Calculated properties

rev-vdW-DF2 predicts that the fragmentation of surface-bound Mo(NH2)Br into surface-bound MoBr and NH2 on the (001) face of beta-Mo2N terminated by molybdenum and nitrogen (remark: the program warned about an electronic state) has a molybdenum-nitrogen distance in the activated complex (bond being broken) of 2.84 Å, a TS imaginary mode frequency with a frozen slab (absolute value) of 168 cm⁻¹, a Q_ads^TS (Bader, net) of -0.69 e and a ZPE correction to the forward barrier of -0.03 eV.